{"formula": "clean RuAl(110) surface", "case": "surface Ru atom (bonded to H, 6 Al and 4 Ru, and to Si of the adsorbate; 0.1 Å above the adsorbate-free surface's top heavy atom; one of 2 alike) beside reacted SiH4 (split into SiH2 (on Ru) and 2 × H (on Ru)), coverage 1.00 × 10¹⁴ cm⁻²", "xc": "PBEsol ΔSCF on r2SCAN+rVV10 geometries", "remark": "its lab check passed, but had no case like this; other products may be lower", "core-level Ru 3d5/2 binding-energy shift (relative to the substrate's own line) [eV]": 0.22}
{"formula": "bare Ru(0001)", "case": "Ru atom (in C9H10O3Ru; bonded to 4 C and O, and to 2 Ru of the surface) of reacted tricarbonyl(2,3-dimethylbutadiene)ruthenium (split into C8H10O2Ru (on Ru) and CO (on Ru)), coverage 0.99 per nm²", "xc": "RPBE ΔSCF on r2SCAN+rVV10 geometries", "remark": "not checked against measurements; other products may be lower; less sure for a transition metal in a compound", "core-level Ru 3d5/2 binding-energy shift (relative to Ru bonded to 7 C in gaseous Ru(dmbd)(CO)3, after adding the adsorbate-free surface's work function) [eV]": -2.13}